{"compound": "monoclinic Fe4ZnGa", "space_group": "C2/m", "system": "(110) facet, 3.5-Å-thick slab", "method": "r²SCAN", "net spin moment [μB/atom]": 2.07}